Simulation summary

- a-Ga$_{2}$O$_{3}$, Ga atom (bonded to 5 O; 2.91 Å from the defect) (the lower in coupling of 2 such) at an O vacancy holding two H (charge 0; as two H on metals; the missing O was bonded to 3 Ga; nearest metals Ga at 1.6 Å, Ga at 1.8 Å, Ga at 2.7 Å, Ga at 2.8 Å and Ga at 3.4 Å): r²SCAN (remark: such values missed their lab check; a learned potential made the glass) ⁷¹Ga C_Q -12.6 MHz, quadrupolar asymmetry parameter η$_{Q}$ 0.65
- amorphous InGaO_x (In/Ga = 1/2), Ga atom (bonded to 6 O; 3.54 Å from the defect) at interstitial H (charge +1; as a hydroxyl; nearest metals Ga at 2.5 Å, Ga at 2.5 Å, Ga at 2.7 Å, Ga at 3.3 Å and Ga at 3.5 Å): r²SCAN (remark: such values missed their lab check; a learned potential made the glass) ⁷¹Ga C_Q -17.2 MHz, quadrupolar asymmetry parameter η$_{Q}$ 0.48
- amorphous InGaO_x (In/Ga = 3/1), Ga atom (neighbours O at 1.81, 1.84, 1.85 and 1.92 Å; nearest metal In at 3.09 Å; 2.06 Å from the defect) at an O vacancy (charge +2; the missing O was bonded to 1 In and 2 Ga; nearest metals Ga at 2.1 Å, In at 2.3 Å, Ga at 2.8 Å, In at 3.4 Å and Ga at 3.4 Å): LAK on r²SCAN geometries (remark: such values missed their lab check; a learned potential made the glass; includes a lasting rearrangement of the glass) ⁷¹Ga C_Q 18.9 MHz, quadrupolar asymmetry parameter η$_{Q}$ 0.86
- amorphous 1:2:1 indium-gallium-zinc oxide, Ga atom (bonded to 4 O; 2.55 Å from the defect) at an O vacancy holding two H (charge +2; as one H on metal and a hydroxyl; the missing O was bonded to 1 In, 2 Ga and 1 Zn; nearest metals Ga at 1.7 Å, Ga at 2.2 Å, In at 2.4 Å, Zn at 2.5 Å and Zn at 3.6 Å): LAK on r²SCAN geometries (remark: such values missed their lab check; a learned potential made the glass; the sign means little, as η is near 1) ⁷¹Ga C_Q 18.9 MHz